Simulation summary

Task: estimate the r2SCAN+rVV10 result for tetragonal Ra₂HfS₄ in I4/mmm.
Answer: energy above hull 0.0 meV/atom, cohesive energy 5.41 eV/atom, density 6.34 g/cm³ and formation energy with spin-orbit coupling -2.212 eV/atom